First-principles data

Task: estimate the PET-MAD-S 1.6 (machine-learned potential) result for Si incorporated on the Ga sublattice in cubic RuPdGaAl (F-43m) (1 out of 8).
Answer: energy of substitution 0.02 eV